formula	space group	system	functional	remark	result
single Ni adatom at a close-packed step of fcc Co(100)	-	-	r²SCAN+rVV10	this method missed its lab check on barriers	upper-terrace surface diffusion activation energy, hop mechanism 0.586 eV; step-edge diffusion barrier (hopping along the step's foot) 0.349 eV; Ea for step descent by hopping (initial state at the upper step edge) 0.768 eV; Ehrlich–Schwoebel barrier for hopping (step-descent saddle energy minus terrace saddle energy) 0.202 eV; push-out barrier for step descent, from the upper edge 0.618 eV; Ehrlich–Schwoebel barrier for exchange (step-descent saddle energy minus terrace saddle energy) 0.053 eV
amorphous In-Ga oxide (In:Ga = 1:1)	-	In atom (neighbours O at 2.12, 2.15, 2.20 and 2.23 Å; H at 1.85 Å; nearest metal In at 3.30 Å; 1.85 Å from the defect) at an O vacancy holding one H (charge +1; as H on metal; the missing O was bonded to 2 In and 2 Ga; nearest metals Ga at 2.1 Å, In at 2.2 Å, Ga at 2.4 Å, In at 2.9 Å and In at 3.4 Å)	LAK ΔSCF on r²SCAN geometries	not checked against measurements; a learned potential made the glass; the structure isn't a minimum in HSE06; without the cell's charged background, about 0.2 eV higher per unit of positive charge	In 3d XPS binding energy shift vs. the mean over In atoms in the defect-free film 0.54 eV
N_O near the a-Al2O3/a-In3GaZn2O8 interface	-	6.9 Å into the amorphous In3GaZn2O8 from interface 1	r2SCAN	one site in one model; a metastable level in HSE06; the glass itself may hold the carrier; the same calculation in HSE06 missed its lab check	E(0/-1) − EV, with EV of amorphous In3GaZn2O8 0.36 eV
Ge vacancy near the interface of pseudomorphic Si0.5Ge0.5 on Si(001)	-	3.5 Å into the Si0.5Ge0.5 from interface 1	TASK	one site in one model; a nearby site is lower; a lower state of another sort isn't counted; the same calculation in HSE06 missed its lab check	ε(0/-1) − E_VBM, Si0.5Ge0.5 0.18 eV
ZnTe (F-43m) with Br on 3.12% of the Te sites (5.6×10²⁰ cm⁻³)	-	periodic array of neutral dopants, at the undoped r2SCAN+rVV10 lattice, no spin-orbit coupling	HSE06 on r²SCAN geometries	this method missed its lab check	computed bandgap shift upon doping, measured between the host-like band edges -0.171 eV
the intermediate in the aqueous cleavage of the Ga-N bond of Ga(NH2)2(NH3)-NHGa(NH2)2(NH3) (a cluster model of GaN) by HF with H3O⁺	-	3 further explicit waters, etchant at 1 mol/L, its parts already together, a path on which the metal first binds the new group; at this point: with the bond whole and a new group other than water on the metal	B3LYP-D4/C-PCM	-	length of the Ga–N bond to the leaving group 2.034 Å
cubic GaAs	-	nearest-neighbor O_As–Vac_As pair, net spin 1 μB at charge +1 and 0 μB at charge 0, in a metastable form at charge +1	HISS	one charge is never the lowest (negative U); one vibration describes it poorly; from an extrapolated curve; such barriers missed their lab check, and real ones can be far lower	classical activation energy for hole capture at charge 0, from the CC diagram 0.00 eV; Eb (Marcus), hole capture, q = 0 0.00 eV
gaseous Nb(O)H(OiPr)2⁺	-	doublet, rearranged, cation of: hydridodiisopropoxooxoniobium	ωB97X-D3(BJ)	-	d_min(Nb–O) 1.805 Å; d_min(Nb–H) 2.800 Å
monoclinic ZrO2	P21/c	Pb on Zr's site, charge -1, spin 1/2, about C1 symmetry, nucleus: O with 3 Zr at 2.13 to 2.21 Å and 1 Pb at 2.31 Å, 2.31 Å from the atom with the most spin	HSE06	this charge is never the stable one	¹⁷O isotropic hyperfine coupling constant -72.1 MHz; anisotropic ¹⁷O hyperfine coupling constant b (A∥ = a + 2b) -16.7 MHz; ¹⁷O quadrupole coupling constant -1.26 MHz; asymmetry parameter η 0.29; spin density integrated over the atom's Voronoi cell 0.107 electrons; atomic s spin population ρs (PAW sphere) 0.009 electrons
O vacancy with added S near the interface of nitrided SiO2 on the polar faces of 4H-SiC	-	0.9 Å into the amorphous SiO2 from interface 1, the Si face, (0001), of 4H-SiC against nitrided SiO2	HSE06	one site in one model; not checked against measurements	passivation reaction energy (negative if exothermic) exchanging atoms with orthorhombic S8 (Fermi level at mid-gap of 4H-SiC) -1.88 eV; passivation reaction energy (negative if exothermic) from H2S, releasing H2 (Fermi level at mid-gap of 4H-SiC) -1.45 eV
GeO2 on Ge(001)	-	O vacancy (charge 0; 1.5 Å into the amorphous GeO2 from the interface; nearest its centre are Ge at 1.4 Å, Ge at 1.5 Å and O at 2.4 Å) in a stack	PBEsol on HSE06 geometries	atoms' shifts narrowly missed their lab check; one small model of the interface	defect-induced initial-state Ge 2p CLS of a single atom at 1.4 Å from the centre of the defect 0.02 eV; defect-induced initial-state Ge 2p CLS of a single atom at 1.5 Å from the centre of the defect 0.15 eV; defect-induced initial-state O 1s CLS of a single atom at 2.4 Å from the centre of the defect -0.08 eV; initial-state O 1s core-electron binding energy shift (ΔCEBE) induced by the defect on one atom lying 2.7 Å from its centre, the lower in value of 2 classes at that radius -0.19 eV; defect-induced O 1s BE shift without final-state effects (one atom 2.7 Å from the defect center, higher signed value of the 2 site types there) -0.12 eV; defect-induced initial-state O 1s CLS of a single atom at 2.9 Å from the centre of the defect -0.09 eV
Be-Zr co-doped h-BN-like AlN (12.5% Be, 12.5% Zr of cation sites), constrained to be planar	-	stress-free, one quasi-random Al36Be6Zr6N48 cell	r2SCAN	not checked against measurements	a-axis length 3.311 Å; c-axis length 4.305 Å
W_In near the a-HfO2/a-In3GaZn2O8 interface	-	0.7 Å into the amorphous In3GaZn2O8 from interface 2, at a site bonded to 6 O	HSE06	one site in one model; one charge is only metastable; the glass itself may hold the carrier; includes a wider rearrangement of the stack; not converged with the cell's size	E(+3/+1) − EV, with EV of amorphous In3GaZn2O8 3.04 eV; (+3/+1) charge transition level below the CBM of amorphous In3GaZn2O8 -0.78 eV; E(+3/+1) − EV, with EV of amorphous HfO2 3.04 eV; (+3/+1) charge transition level below the CBM of amorphous HfO2 2.52 eV
Al(N(CH3)2)2(EtCp)(a) → Al(N(CH3)2)(EtCp)(a) + N(CH3)2(a) on aluminum/Ru-terminated RuAl(110)	-	-	RPBE//rev-vdW-DF2	this method puts whole depositions too far uphill; an adsorbate's ring lies on the surface, and has nearly left its metal	surface reaction energy ΔE, each adsorbate in its own cell 0.47 eV
CoSi2	Fm-3m	O_i, under 1 bar each of H2O and H2, if no compound forms	r²SCAN+rVV10 on rescaled r²SCAN geometries	not checked against measurements	common logarithm of the equilibrium O-to-host atom ratio in solid solution at 100 °C -16.8; common logarithm of the equilibrium O-to-host atom ratio in solid solution at 400 °C -9.7; common logarithm of the equilibrium O-to-host atom ratio in solid solution at 800 °C -6.2
Si(100)-(2×1), with one Br on each dimer atom	-	one impact of a neutral 75 eV Ar atom, incident along the normal, aimed at a point 0.1 Å from the highest atom, which is Br, on a line that passes 0.10 Å from Br 2.1 Å above the top and 0.70 Å from Si at the top, slab at 0 K, depths below the host's highest atom, negative above it	r²SCAN molecular dynamics	one trajectory, not a mean	kinetic energy of the projectile at t = 25 fs 10.97 eV; kinetic energy of the projectile at t = 33.2 fs 11.54 eV; kinetic energy of the projectile at t = 42.1 fs 11.54 eV
amorphous Ga-Zn-O with Ga:Zn = 1:2	-	Zn atom (neighbours O at 1.95, 1.96 and 2.05 Å; H at 1.64 Å; nearest metal Zn at 2.65 Å; 1.64 Å from the defect) at an O vacancy holding two H (charge +2; as one H on metal and a hydroxyl; the missing O was bonded to 1 Ga and 3 Zn; nearest metals Zn at 1.7 Å, Zn at 2.0 Å, Zn at 2.9 Å, Ga at 3.0 Å and Zn at 3.1 Å)	r²SCAN ΔSCF	not checked against measurements; a learned potential made the glass; includes a lasting rearrangement of the glass; without the cell's charged background, about 0.2 eV higher per unit of positive charge	Zn 2p XPS binding energy shift vs. the mean over Zn atoms in the defect-free film 0.90 eV
low-k organosilicate glass (SiCOH) with a 1:1 CH3:Si ratio (Si22C22O33H66 supercell)	-	reaction Si-CH3 + HBr → Si-Br + CH4 of one molecule with one Si-CH3 bond, at one 1.84 Å bond picked for a low transition state, with the attacked Si bonded to 3 O and 1 C, and the leaving C to 3 H and 1 Si at angles of 111°, 111° and 112° to the bond	r²SCAN+rVV10	this method missed its lab check on reaction energies; the glass is a bond-switching model	reaction energy E_rxn (w.r.t. the isolated molecule and bare glass, by-product outgassed, negative if downhill) -0.98 eV
one Ca atom on free-standing monolayer 1H-MoTe2 with one Mo vacancy	-	-	rev-vdW-DF2 on r²SCAN+rVV10 geometries	not checked against measurements; leaving the opening costs more	activation energy for penetration of the sheet from its lowest-energy site 2.53 eV
Aurivillius-phase SrBi2Ta2O9	Cmc21	Ga_Ta	HSE06	the host's gap is unsure	double donor level (2+/+) below Ec 3.15 eV; donor level (+/0) below Ec 2.72 eV; transition level (0/2-) above Ev 1.05 eV; transition level (0/2-) below Ec 2.70 eV
a-InGaZnO (In:Ga:Zn = 3:2:1)	-	In atom (bonded to 6 O; 3.84 Å from the defect) at an O vacancy (charge +2; the missing O was bonded to 1 In and 2 Ga; nearest metals In at 2.2 Å, Ga at 2.4 Å, Ga at 3.2 Å, In at 3.7 Å and Ga at 3.8 Å)	LAK on r²SCAN geometries	such values missed their lab check, which had only other elements; a learned potential made the glass	¹¹⁵In quadrupolar coupling constant C_Q -136 MHz
V_O + F near the interface of a-SiO2 on a-InGaZnO4 (model 2)	-	5.7 Å into the amorphous SiO2 from interface 2	HSE06	one site in one model; a lower state of another sort isn't counted; not checked against measurements	binding energy (positive if bound) relative to interstitial F 5.4 Å into the amorphous SiO2, Fermi level at the VBM of amorphous InGaZnO4 2.76 eV; F binding energy relative to interstitial F 5.4 Å into a-SiO2, positive if bound, EF at midgap of a-InGaZnO4 4.07 eV
Ge at the Cu/TaN coincidence phase boundary, (111) plane of Cu against the N-terminated (0001) plane of WC-type TaN	-	substituting on the most compressed Cu site, one solute atom per 0.66 nm², matched at 4:3 surface cells, rotated by 30°, TaN strained by -0.6% and -0.6%	r2SCAN	not checked against measurements; an idealized interface, with no sites tried inside the TaN	E_seg relative to a substitutional site in bulk Cu (negative if bound) -0.02 eV
antiferrodistortive SrTiO3	-	Os_Ti, charge -1, spin 1/2, about C4h symmetry, nucleus: Os with 6 O at 1.99 to 2.02 Å, part of the defect and with the most spin	HSE06	transition-metal guests' couplings missed their lab check; much of the isotropic part may be the PAW potential's error; the PAW potential made test molecules' isotropic parts too large; some of the distortion may be the host's own; the orbital term is left out, and may be large; the isotropic part lacks core polarization; in a test radical the isotropic part was over 25% off the all-electron value	isotropic part of the ¹⁸⁹Os hyperfine tensor -368 MHz
hydroxyl-terminated wurtzite ZnO(0001) with bridging OH at a surface density of 5.6 nm⁻²	-	F atom (bonded to Mo; accepting an H bond from O; one of 5 alike) of intact adsorbed MoF6, coverage 0.92 per nm²	HSE06 ΔSCF on r²SCAN+rVV10 geometries	not checked against measurements; the slab has an unscreened polarization field; partly dissociated, with a bond stretched by over 18%; a bond of the surface opens	F 1s XPS chemical shift referenced to the F atom bonded to Mo in the free MoF6 molecule -5.52 eV
CuAu-I ordered In0.5Ga0.5As	-	nearest-neighbor S_As–H_i pair, In and Ga in alternate (001) planes (the real alloy is mostly random), charge 0, Cs symmetry, atom: the defect's S, with 1 Ga and 2 In as neighbours	r2SCAN	-	single-atom spring constant k_max along the stiffest direction with all other atoms clamped 8.30 eV/Å²; on-site force constant along the intermediate principal axis (all other atoms fixed) 8.06 eV/Å²; on-site IFC (softest axis, other atoms fixed) 3.65 eV/Å²
a-InGaZnO (In:Ga:Zn = 1:1:2)	-	Ga atom (bonded to 4 O; 3.61 Å from the defect) at an O vacancy (charge +2; the missing O was bonded to 1 In, 1 Ga and 1 Zn; nearest metals In at 2.2 Å, Ga at 2.3 Å, Zn at 2.4 Å, Zn at 3.2 Å and Zn at 3.3 Å)	r2SCAN	not checked against measurements; a learned potential made the glass; without the cell's charged background, about 0.2 eV higher per unit of positive charge; with the core hole its sign may differ	initial-state ΔBE(Ga 1s) vs. the Ga mean in the defect-free film -0.39 eV; initial-state contribution to the Ga 1s binding energy shift, referenced to the same atom with no defect present -0.10 eV
CHCHCHCCH(ads) on NiAl(100) with Al termination	-	-	optB88-vdW//rev-vdW-DF2	the same calculation in rev-vdW-DF2 missed its lab check	formation energy (reference species: CH4(g), H2(g)) 4.09 eV
rock-salt TiN	Fm-3m	Mn on Ti's site next to a vacancy of Ti, in the lowest form on its migration path	PBEsol	not checked against measurements	on-site magnetic moment of the solute 0.9 μB; defect-induced change in total magnetic moment 0.7 μB
Al7BN8	Cm	Mn on Al's site, an ordered alloy, on the 4b site with 4 N neighbours at a mean 1.90 Å	HSE06	a charge may not be stable; the carriers may be the host's own; this method missed its lab check	lowest stable charge state -2 e
wurtzite AlN	P63mc	nearest-neighbor Ge_Al–Mg_Al pair, in its lowest form at each charge	DD-r²SCAN	its two charges lie on unlike sites or axes; not checked against measurements	donor level (+/0) above Ev 0.70 eV; dε(+1/0)/dP, referenced to the VBM -5 meV/GPa; rate of change with pressure of EC − ET for the (+1/0) level 49 meV/GPa
short-circuited Au(001)/KNbO3(001)/Au(001) capacitor with a tetragonal P4mm film	-	16 cation planes thick, ending in NbO2 below and KO above, fcc Au strained to fit the film, abrupt single-domain model, polarized toward the top interface, reached by spontaneous reversal from the opposite polarity, at the interface that the polarization points toward	r²SCAN+rVV10	not checked against measurements	out-of-plane separation Δz between the film's outermost cations and the electrode's terminating plane 2.95 Å; out-of-plane buckling of the electrode's atomic layer adjacent to the film 0.25 Å; area-normalized Bader charge of the adjacent half-electrode -0.02 e/nm²; ⟨q_Bader⟩ of the film's outermost O atoms -1.13 e; maximum protrusion of film oxygen beyond the film's outermost cations -0.04 Å